First-principles data

- boron arsenide (F-43m), in tension along [111], other stresses relaxed: DFT (r2SCAN) transverse strain (along [1-10], at 15% tensile strain) -0.7 %, transverse strain (along [1-10], at 16.2% tensile strain) -0.7 %, transverse strain (along [1-10], at 17.5% tensile strain) -0.7 %